Simulation summary

* SrSnAs₂ (space group R3̄m): r2SCAN+rVV10 magnetic moment per atom 0.00 μB per atom
* ordered Mg₀.₈Zn₀.₂O (space group C2/m): r²SCAN magnetic moment per atom 0.00 μB per atom